Computed values

InGaZnO₄ quenched into the amorphous state at 3 K ps⁻¹, In atom (bonded to 5 O; 3.54 Å from the defect) at interstitial H (charge +1; as a hydroxyl; nearest metals Ga at 2.3 Å, Zn at 2.4 Å, Zn at 2.5 Å, Ga at 2.6 Å and Zn at 3.2 Å) | r2SCAN (remark: such values missed their lab check, which had only other elements; a learned potential made the glass) | ¹¹⁵In quadrupolar coupling constant C_Q: 259 MHz | electric field gradient asymmetry parameter: 0.83
amorphous In-Ga-Zn oxide (In:Ga:Zn = 2:1:1), In atom (bonded to 5 O at 2.06 to 2.29 Å), defect-free, quenched sample 5 | LAK on r2SCAN geometries (remark: such values missed their lab check, which had only other elements; a learned potential made the glass) | ¹¹⁵In quadrupolar coupling constant C_Q: -202 MHz